Q: What does r²SCAN give for GaAuSiO5 (Pnma, No. 62)?
A: The volume is 12 Å³ per atom.